DFT results

At the LAK on r2SCAN geometries level, an In atom (neighbours O at 2.10, 2.11, 2.12, 2.18 and 2.19 Å; nearest metal In at 3.07 Å; 4.87 Å from the defect) at an O vacancy (charge +1; the missing O was bonded to 2 In and 2 Zn; nearest metals In at 2.1 Å, Zn at 2.2 Å, In at 2.3 Å, Zn at 2.5 Å and Zn at 3.5 Å) in amorphous multicomponent oxide with In, Ga and Zn cations in a mole ratio of 2:1:1 (remark: not checked against measurements; a learned potential made the glass; it may ionize in a larger cell; the isotropic part lacks core polarization; this form is never the stable one in HSE06) shows an isotropic ¹¹⁵In hyperfine coupling of 60.6 MHz, a principal ¹¹⁵In hyperfine value (smallest in size) of 59.0 MHz, a principal ¹¹⁵In hyperfine value (middle in size) of 59.1 MHz and a principal ¹¹⁵In hyperfine value (largest in size) of 63.7 MHz.

According to HSE06 on r2SCAN geometries, an In atom (neighbours O at 2.08, 2.10, 2.13, 2.23 and 2.25 Å; nearest metal Ga at 3.21 Å; 2.32 Å from the defect) at an O vacancy (charge +1; the missing O was bonded to 3 In; nearest metals In at 1.8 Å, In at 2.3 Å, In at 2.4 Å, Ga at 2.9 Å and Ga at 3.5 Å) in amorphous phase of InGaZnO₄ (3 K/ps quench) (remark: not checked against measurements; a learned potential made the glass; it may ionize in a larger cell; this method's Ga and In couplings were 30 to 70% too small in two measured radicals; the isotropic part lacks core polarization; this form is never the stable one in HSE06) has an isotropic ¹¹⁵In hyperfine coupling of 334 MHz, a principal ¹¹⁵In hyperfine value (smallest in size) of 322 MHz, a principal ¹¹⁵In hyperfine value (middle in size) of 325 MHz and a principal ¹¹⁵In hyperfine value (largest in size) of 355 MHz.

According to HSE06 on r2SCAN geometries, an In atom (neighbours O at 2.13, 2.22, 2.24, 2.42 and 2.43 Å; H at 1.88 Å; nearest metal Zn at 3.10 Å; 1.88 Å from the defect) at an O vacancy holding one H (charge 0; as H on metal; the missing O was bonded to 2 In and 2 Zn; nearest metals In at 1.9 Å, Zn at 2.0 Å, Zn at 2.2 Å, In at 2.7 Å and Zn at 3.5 Å) in amorphous multicomponent oxide with In, Ga and Zn cations in a mole ratio of 1:1:2 (remark: not checked against measurements; a learned potential made the glass; this method's Ga and In couplings were 30 to 70% too small in two measured radicals; the isotropic part lacks core polarization; this form is never the stable one in HSE06) has an isotropic ¹¹⁵In hyperfine coupling of 228 MHz, a principal ¹¹⁵In hyperfine value (smallest in size) of 220 MHz, a principal ¹¹⁵In hyperfine value (middle in size) of 220 MHz and a principal ¹¹⁵In hyperfine value (largest in size) of 244 MHz.

At the DFT (r2SCAN) level, an In atom (neighbours O at 2.15, 2.17, 2.30, 2.32 and 2.45 Å; nearest metal Zn at 3.15 Å; 2.11 Å from the defect) with the most spin in its sphere at an O vacancy (charge +1; the missing O was bonded to 2 In, 1 Ga and 1 Zn; nearest metals In at 2.1 Å, Zn at 2.3 Å, In at 2.6 Å, In at 3.2 Å and Ga at 3.2 Å) in amorphous multicomponent oxide with In, Ga and Zn cations in a mole ratio of 5:1:3 (remark: not checked against measurements; a learned potential made the glass; it may ionize in a larger cell; this method's Ga and In couplings were 30 to 70% too small in two measured radicals; the isotropic part lacks core polarization; this form is never the stable one in HSE06) shows an isotropic ¹¹⁵In hyperfine coupling of 4007 MHz, a principal ¹¹⁵In hyperfine value (smallest in size) of 3935 MHz, a principal ¹¹⁵In hyperfine value (middle in size) of 3938 MHz and a principal ¹¹⁵In hyperfine value (largest in size) of 4147 MHz.

At the HSE06 on r2SCAN geometries level, an In atom (neighbours O at 2.05, 2.14, 2.15, 2.18 and 2.35 Å; nearest metal Zn at 2.98 Å; 7.22 Å from the defect) at an O vacancy holding one H (charge 0; as H on metal; the missing O was bonded to 1 In, 1 Ga and 1 Zn; nearest metals In at 2.0 Å, Zn at 2.1 Å, Ga at 2.5 Å, Ga at 3.2 Å and Zn at 3.5 Å) in amorphous multicomponent oxide with In, Ga and Zn cations in a mole ratio of 1:2:1 (remark: not checked against measurements; a learned potential made the glass; this method's Ga and In couplings were 30 to 70% too small in two measured radicals; the isotropic part lacks core polarization; this form is never the stable one in HSE06) shows an isotropic ¹¹⁵In hyperfine coupling of 27.2 MHz, a principal ¹¹⁵In hyperfine value (smallest in size) of 26.1 MHz, a principal ¹¹⁵In hyperfine value (middle in size) of 26.2 MHz and a principal ¹¹⁵In hyperfine value (largest in size) of 29.2 MHz.

According to HSE06 on r2SCAN geometries, an In atom (neighbours O at 2.08, 2.10, 2.14, 2.27 and 2.32 Å; nearest metal In at 3.23 Å; 3.03 Å from the defect) at interstitial H (charge 0; as H on metal; nearest metals Zn at 1.7 Å, In at 2.1 Å, Zn at 2.4 Å, Zn at 2.9 Å and In at 3.0 Å) in amorphous In-Zn oxide (In:Zn = 1:1) (remark: a learned potential made the glass; the structure isn't a minimum in HSE06; this method's Ga and In couplings were 30 to 70% too small in two measured radicals; the isotropic part lacks core polarization; this form is never the stable one in HSE06) has an isotropic ¹¹⁵In hyperfine coupling of -44.8 MHz, a principal ¹¹⁵In hyperfine value (smallest in size) of -43.9 MHz, a principal ¹¹⁵In hyperfine value (middle in size) of -44.2 MHz and a principal ¹¹⁵In hyperfine value (largest in size) of -46.3 MHz.

At the HSE06 on r2SCAN geometries level, an In atom (neighbours O at 2.08, 2.16, 2.20, 2.25, 2.26 and 2.30 Å; nearest metal In at 3.09 Å; 4.39 Å from the defect) at an O vacancy holding two H (charge +1; as H2; the missing O was bonded to 2 In, 1 Ga and 1 Zn; nearest metals Ga at 2.0 Å, Zn at 2.6 Å, In at 2.8 Å, In at 3.1 Å and In at 3.6 Å) in amorphous multicomponent oxide with In, Ga and Zn cations in a mole ratio of 3:2:1 (remark: not checked against measurements; a learned potential made the glass; it may ionize in a larger cell; this method's Ga and In couplings were 30 to 70% too small in two measured radicals; the isotropic part lacks core polarization; this form is never the stable one in HSE06) shows an isotropic ¹¹⁵In hyperfine coupling of 51.1 MHz, a principal ¹¹⁵In hyperfine value (smallest in size) of 49.6 MHz, a principal ¹¹⁵In hyperfine value (middle in size) of 50.0 MHz and a principal ¹¹⁵In hyperfine value (largest in size) of 53.6 MHz.

At the LAK on r2SCAN geometries level, an In atom (neighbours O at 2.11, 2.14, 2.16, 2.17 and 2.30 Å; nearest metal Zn at 3.02 Å; 2.6 Å from the defect) at an O vacancy (charge +1; the missing O was bonded to 1 In and 3 Zn; nearest metals Zn at 1.9 Å, Zn at 2.0 Å, Zn at 2.4 Å, In at 2.6 Å and Zn at 3.1 Å) in amorphous indium-zinc oxide (1:3 In:Zn) (remark: not checked against measurements; a learned potential made the glass; it may ionize in a larger cell; the isotropic part lacks core polarization; this form is never the stable one in HSE06) shows an isotropic ¹¹⁵In hyperfine coupling of 87.0 MHz, a principal ¹¹⁵In hyperfine value (smallest in size) of 84.0 MHz, a principal ¹¹⁵In hyperfine value (middle in size) of 84.0 MHz and a principal ¹¹⁵In hyperfine value (largest in size) of 94.0 MHz.

At the LAK on r2SCAN geometries level, an In atom (neighbours O at 2.11, 2.12, 2.12, 2.14 and 2.33 Å; nearest metal In at 3.19 Å; 3.94 Å from the defect) at an O vacancy holding one H (charge 0; as H on metal; the missing O was bonded to 3 In; nearest metals In at 2.1 Å, In at 2.5 Å, In at 2.5 Å, In at 3.3 Å and In at 3.6 Å) in amorphous In2O3 (remark: not checked against measurements; a learned potential made the glass; it may ionize in a larger cell; the isotropic part lacks core polarization; this form is never the stable one in HSE06) shows an isotropic ¹¹⁵In hyperfine coupling of 6.8 MHz, a principal ¹¹⁵In hyperfine value (smallest in size) of -2.7 MHz, a principal ¹¹⁵In hyperfine value (middle in size) of -3.6 MHz and a principal ¹¹⁵In hyperfine value (largest in size) of 26.6 MHz.

At the DFT (r2SCAN) level, an In atom (neighbours O at 2.07, 2.11, 2.13, 2.17, 2.19 and 2.47 Å; nearest metal In at 3.23 Å; 5.08 Å from the defect) at an O vacancy holding one H (charge 0; as H on metal; the missing O was bonded to 3 In and 1 Zn; nearest metals In at 1.9 Å, Ga at 1.9 Å, In at 2.5 Å, In at 3.0 Å and Zn at 3.0 Å) in amorphous In-Ga-Zn oxide (In:Ga:Zn = 4:1:1) (remark: not checked against measurements; a learned potential made the glass; the structure isn't a minimum in HSE06; it may ionize in a larger cell; this method's Ga and In couplings were 30 to 70% too small in two measured radicals; the isotropic part lacks core polarization; this form is never the stable one in HSE06) shows an isotropic ¹¹⁵In hyperfine coupling of 37.0 MHz, a principal ¹¹⁵In hyperfine value (smallest in size) of 36.3 MHz, a principal ¹¹⁵In hyperfine value (middle in size) of 36.5 MHz and a principal ¹¹⁵In hyperfine value (largest in size) of 38.1 MHz.

At the HSE06 on r2SCAN geometries level, an In atom (neighbours O at 2.09, 2.09, 2.10 and 2.19 Å; nearest metal Zn at 2.99 Å; 2.03 Å from the defect) with the most spin in its sphere at an O vacancy (charge +1; the missing O was bonded to 2 In and 2 Zn; nearest metals In at 2.0 Å, Zn at 2.1 Å, In at 2.2 Å, Zn at 2.9 Å and Zn at 3.5 Å) in amorphous indium-zinc oxide (1:2 In:Zn) (remark: not checked against measurements; a learned potential made the glass; it may ionize in a larger cell; this method's Ga and In couplings were 30 to 70% too small in two measured radicals; the isotropic part lacks core polarization; this form is never the stable one in HSE06) shows an isotropic ¹¹⁵In hyperfine coupling of 1320 MHz, a principal ¹¹⁵In hyperfine value (smallest in size) of 1272 MHz, a principal ¹¹⁵In hyperfine value (middle in size) of 1273 MHz and a principal ¹¹⁵In hyperfine value (largest in size) of 1416 MHz.

At the LAK on r2SCAN geometries level, an In atom (neighbours O at 2.08, 2.13, 2.14 and 2.15 Å; nearest metal Ga at 3.08 Å; 1.92 Å from the defect) at an O vacancy (charge +1; the missing O was bonded to 4 In; nearest metals In at 1.9 Å, In at 2.1 Å, In at 2.3 Å, In at 2.8 Å and Zn at 3.8 Å) in amorphous In-Ga-Zn oxide (In:Ga:Zn = 3:1:1) (remark: not checked against measurements; a learned potential made the glass; the structure isn't a minimum in HSE06; the isotropic part lacks core polarization; this form is never the stable one in HSE06) shows an isotropic ¹¹⁵In hyperfine coupling of 835 MHz, a principal ¹¹⁵In hyperfine value (smallest in size) of 792 MHz, a principal ¹¹⁵In hyperfine value (middle in size) of 794 MHz and a principal ¹¹⁵In hyperfine value (largest in size) of 920 MHz.

At the DFT (r2SCAN) level, an In atom (neighbours O at 2.04, 2.11, 2.14, 2.20 and 2.25 Å; nearest metal Zn at 3.06 Å; 4.73 Å from the defect) at an O vacancy (charge +1; the missing O was bonded to 1 In, 1 Ga and 2 Zn; nearest metals Zn at 1.9 Å, Zn at 1.9 Å, Ga at 2.0 Å, In at 2.4 Å and In at 3.3 Å) in amorphous multicomponent oxide with In, Ga and Zn cations in a mole ratio of 2:3:1 (remark: not checked against measurements; a learned potential made the glass; the structure isn't a minimum in HSE06; this method's Ga and In couplings were 30 to 70% too small in two measured radicals; the isotropic part lacks core polarization; this form is never the stable one in HSE06) shows an isotropic ¹¹⁵In hyperfine coupling of 58.2 MHz, a principal ¹¹⁵In hyperfine value (smallest in size) of 57.8 MHz, a principal ¹¹⁵In hyperfine value (middle in size) of 58.0 MHz and a principal ¹¹⁵In hyperfine value (largest in size) of 58.9 MHz.

According to LAK on r2SCAN geometries, an In atom (neighbours O at 2.08, 2.08, 2.10 and 2.24 Å; nearest metal Zn at 3.18 Å; 1.9 Å from the defect) with the most spin in its sphere at an O vacancy (charge +1; the missing O was bonded to 3 In; nearest metals In at 1.9 Å, In at 2.1 Å, In at 2.2 Å, Zn at 3.5 Å and Zn at 3.6 Å) in amorphous indium-zinc oxide (2:1 In:Zn) (remark: not checked against measurements; a learned potential made the glass; the structure isn't a minimum in HSE06; it may ionize in a larger cell; the isotropic part lacks core polarization; this form is never the stable one in HSE06) has an isotropic ¹¹⁵In hyperfine coupling of 2076 MHz, a principal ¹¹⁵In hyperfine value (smallest in size) of 2007 MHz, a principal ¹¹⁵In hyperfine value (middle in size) of 2011 MHz and a principal ¹¹⁵In hyperfine value (largest in size) of 2211 MHz.

According to DFT (r2SCAN), an In atom (neighbours O at 2.13, 2.15, 2.15, 2.22, 2.24 and 2.26 Å; nearest metal Zn at 2.97 Å; 4.42 Å from the defect) at interstitial H (charge 0; as H on metal; nearest metals Zn at 1.7 Å, In at 2.3 Å, In at 2.5 Å, In at 3.1 Å and Zn at 3.2 Å) in amorphous multicomponent oxide with In, Ga and Zn cations in a mole ratio of 5:1:6 (remark: a learned potential made the glass; the structure isn't a minimum in HSE06; this method's Ga and In couplings were 30 to 70% too small in two measured radicals; the isotropic part lacks core polarization; this form is never the stable one in HSE06) has an isotropic ¹¹⁵In hyperfine coupling of -33.3 MHz, a principal ¹¹⁵In hyperfine value (smallest in size) of -31.1 MHz, a principal ¹¹⁵In hyperfine value (middle in size) of -33.9 MHz and a principal ¹¹⁵In hyperfine value (largest in size) of -35.0 MHz.

According to HSE06 on r2SCAN geometries, an In atom (neighbours O at 2.15, 2.16, 2.17, 2.23, 2.26 and 2.34 Å; nearest metal Ga at 3.10 Å; 4.9 Å from the defect) at an O vacancy holding one H (charge 0; as H on metal; the missing O was bonded to 2 Ga and 1 Zn; nearest metals Ga at 1.7 Å, Ga at 2.0 Å, Zn at 2.2 Å, Ga at 3.3 Å and Ga at 3.3 Å) in amorphous In-Ga-Zn oxide (In:Ga:Zn = 1:4:1) (remark: not checked against measurements; a learned potential made the glass; it may ionize in a larger cell; this method's Ga and In couplings were 30 to 70% too small in two measured radicals; the isotropic part lacks core polarization; this form is never the stable one in HSE06) has an isotropic ¹¹⁵In hyperfine coupling of 259 MHz, a principal ¹¹⁵In hyperfine value (smallest in size) of 256 MHz, a principal ¹¹⁵In hyperfine value (middle in size) of 257 MHz and a principal ¹¹⁵In hyperfine value (largest in size) of 266 MHz.

At the LAK on r2SCAN geometries level, an In atom (neighbours O at 2.07, 2.16, 2.26, 2.29 and 2.60 Å; nearest metal Zn at 2.97 Å; 1.76 Å from the defect) with the most spin in its sphere at an O vacancy (charge +1; the missing O was bonded to 2 In and 2 Zn; nearest metals In at 1.8 Å, Zn at 1.8 Å, Zn at 2.4 Å, In at 2.4 Å and Zn at 3.7 Å) in amorphous multicomponent oxide with In, Ga and Zn cations in a mole ratio of 2:1:3 (remark: not checked against measurements; a learned potential made the glass; it may ionize in a larger cell; the isotropic part lacks core polarization; this form is never the stable one in HSE06) shows an isotropic ¹¹⁵In hyperfine coupling of 3304 MHz, a principal ¹¹⁵In hyperfine value (smallest in size) of 3216 MHz, a principal ¹¹⁵In hyperfine value (middle in size) of 3220 MHz and a principal ¹¹⁵In hyperfine value (largest in size) of 3477 MHz.

According to DFT (r2SCAN), an In atom (neighbours O at 2.03, 2.13, 2.17 and 2.35 Å; nearest metal In at 3.00 Å; 2.27 Å from the defect) with the most spin in its sphere at an O vacancy (charge +1; the missing O was bonded to 2 In and 2 Zn; nearest metals In at 2.3 Å, In at 2.3 Å, Zn at 2.7 Å, Zn at 3.1 Å and In at 3.7 Å) in amorphous In-Ga-Zn oxide (In:Ga:Zn = 2:1:2) (remark: not checked against measurements; a learned potential made the glass; it may ionize in a larger cell; this method's Ga and In couplings were 30 to 70% too small in two measured radicals; the isotropic part lacks core polarization; this form is never the stable one in HSE06) has an isotropic ¹¹⁵In hyperfine coupling of 3658 MHz, a principal ¹¹⁵In hyperfine value (smallest in size) of 3600 MHz, a principal ¹¹⁵In hyperfine value (middle in size) of 3603 MHz and a principal ¹¹⁵In hyperfine value (largest in size) of 3773 MHz.

According to DFT (r2SCAN), an In atom (neighbours O at 2.10, 2.14, 2.19, 2.23, 2.28 and 2.41 Å; H at 2.05 Å; nearest metal Ga at 3.13 Å; 2.05 Å from the defect) at an O vacancy holding two H (charge +1; as two H on metals; the missing O was bonded to 1 In and 2 Ga; nearest metals Ga at 1.8 Å, In at 2.4 Å, In at 3.1 Å, Ga at 3.3 Å and Ga at 3.4 Å) in amorphous indium-gallium oxide (1:2 In:Ga) (remark: a learned potential made the glass; this method's Ga and In couplings were 30 to 70% too small in two measured radicals; the isotropic part lacks core polarization; this form is never the stable one in HSE06) has an isotropic ¹¹⁵In hyperfine coupling of -102 MHz, a principal ¹¹⁵In hyperfine value (smallest in size) of -79.0 MHz, a principal ¹¹⁵In hyperfine value (middle in size) of -109 MHz and a principal ¹¹⁵In hyperfine value (largest in size) of -118 MHz.

According to LAK on r2SCAN geometries, an In atom (neighbours O at 2.13, 2.13, 2.21, 2.21 and 2.30 Å; nearest metal Ga at 3.12 Å; 4.55 Å from the defect) at an O vacancy (charge +1; the missing O was bonded to 3 Ga; nearest metals Ga at 1.8 Å, Ga at 2.5 Å, Ga at 2.7 Å, In at 3.0 Å and Ga at 3.3 Å) in amorphous indium-gallium oxide (1:1 In:Ga) (remark: not checked against measurements; a learned potential made the glass; it may ionize in a larger cell; the isotropic part lacks core polarization; this form is never the stable one in HSE06) has an isotropic ¹¹⁵In hyperfine coupling of 116 MHz, a principal ¹¹⁵In hyperfine value (smallest in size) of 115 MHz, a principal ¹¹⁵In hyperfine value (middle in size) of 115 MHz and a principal ¹¹⁵In hyperfine value (largest in size) of 118 MHz.

At the LAK on r2SCAN geometries level, an In atom (neighbours O at 2.03, 2.06, 2.09 and 2.14 Å; nearest metal Zn at 3.19 Å; 5.13 Å from the defect) at an O vacancy (charge +1; the missing O was bonded to 4 Zn; nearest metals Zn at 1.9 Å, Zn at 2.0 Å, Zn at 2.3 Å, Zn at 2.5 Å and Zn at 2.6 Å) in amorphous multicomponent oxide with In, Ga and Zn cations in a mole ratio of 1:3:6 (remark: not checked against measurements; a learned potential made the glass; it may ionize in a larger cell; the isotropic part lacks core polarization; this form is never the stable one in HSE06) shows an isotropic ¹¹⁵In hyperfine coupling of 147 MHz, a principal ¹¹⁵In hyperfine value (smallest in size) of 146 MHz, a principal ¹¹⁵In hyperfine value (middle in size) of 147 MHz and a principal ¹¹⁵In hyperfine value (largest in size) of 149 MHz.

At the LAK on r2SCAN geometries level, an In atom (neighbours O at 2.11, 2.13, 2.19 and 2.19 Å; nearest metal Zn at 3.05 Å; 1.94 Å from the defect) with the most spin in its sphere at an O vacancy (charge +1; the missing O was bonded to 3 In; nearest metals In at 1.9 Å, In at 2.2 Å, In at 2.9 Å, Zn at 3.1 Å and Zn at 3.2 Å) in amorphous indium-zinc oxide (1:5 In:Zn) (remark: not checked against measurements; a learned potential made the glass; it may ionize in a larger cell; the isotropic part lacks core polarization; this form is never the stable one in HSE06) shows an isotropic ¹¹⁵In hyperfine coupling of 1818 MHz, a principal ¹¹⁵In hyperfine value (smallest in size) of 1760 MHz, a principal ¹¹⁵In hyperfine value (middle in size) of 1768 MHz and a principal ¹¹⁵In hyperfine value (largest in size) of 1928 MHz.

At the DFT (r2SCAN) level, an In atom (neighbours O at 2.03, 2.08, 2.13, 2.19 and 2.29 Å; nearest metal In at 3.03 Å; 4.98 Å from the defect) at an O vacancy holding one H (charge 0; as H on metal; the missing O was bonded to 3 In and 1 Zn; nearest metals Zn at 2.1 Å, In at 2.1 Å, In at 2.2 Å, In at 2.4 Å and In at 3.4 Å) in amorphous indium-zinc oxide (5:1 In:Zn) (remark: not checked against measurements; a learned potential made the glass; it may ionize in a larger cell; this method's Ga and In couplings were 30 to 70% too small in two measured radicals; the isotropic part lacks core polarization; this form is never the stable one in HSE06) shows an isotropic ¹¹⁵In hyperfine coupling of 35.1 MHz, a principal ¹¹⁵In hyperfine value (smallest in size) of 31.0 MHz, a principal ¹¹⁵In hyperfine value (middle in size) of 31.8 MHz and a principal ¹¹⁵In hyperfine value (largest in size) of 42.7 MHz.

At the LAK on r2SCAN geometries level, an In atom (neighbours O at 2.02, 2.05, 2.07 and 2.08 Å; H at 2.25 Å; nearest metal Zn at 2.88 Å; 2.25 Å from the defect) at interstitial H (charge 0; as H on metal; nearest metals In at 2.2 Å, Ga at 2.7 Å, Ga at 2.9 Å, Zn at 3.0 Å and Zn at 3.0 Å) in amorphous multicomponent oxide with In, Ga and Zn cations in a mole ratio of 1:3:2 (remark: a learned potential made the glass; the isotropic part lacks core polarization; this form is never the stable one in HSE06) shows an isotropic ¹¹⁵In hyperfine coupling of -350 MHz, a principal ¹¹⁵In hyperfine value (smallest in size) of -335 MHz, a principal ¹¹⁵In hyperfine value (middle in size) of -357 MHz and a principal ¹¹⁵In hyperfine value (largest in size) of -358 MHz.